PBE0-D3(BJ)//ωB97X-D3(BJ) run on gas-phase protolysis Ni(dmap)2 + N2H4 → Ni(NH2NH)(dmap) + Hdmap, Hdmap: 1-dimethylamino-2-propanol, dmap: 1-dimethylamino-2-propoxide (remark: the same calculation in ωB97M-V missed its lab check on activation energies; the saddle lies below the separated products; spin-contaminated; part of the path wasn't followed, so the barrier may be higher) finished: enthalpic barrier at 298 K from infinitely separated reactants along the singlet reaction path = 53.6 kJ mol⁻¹
PW6B95-D3(BJ)//ωB97X-D3(BJ) run on gas-phase protolysis Ru(EtCp)(dmpd) + HCOOH → Ru(HCOO)(dmpd) + EtCpH, EtCpH: 1-ethylcyclopentadiene, dmpd: 2,4-dimethylpentadienyl (remark: the same calculation in ωB97M-V missed its lab check on activation energies; the saddle lies below the separated products) finished: enthalpic barrier at 298 K from infinitely separated reactants along the singlet reaction path = 148.9 kJ mol⁻¹